First-principles data

AlBiCdTe (R3m), (01-18) face by r2SCAN+rVV10 → surface formation energy 0.5 J m⁻²
413 MAX phase AlN3Ti4, (10-12) face by DFT (r2SCAN) → surface formation energy 2.2 J m⁻²
Ca5Al2 (Ibam), (121) surface by DFT (r2SCAN) → surface formation energy 0.5 J m⁻²
BBrMg2N2 (C2/c), (22-1) face by DFT (r2SCAN) → surface formation energy 0.7 J m⁻²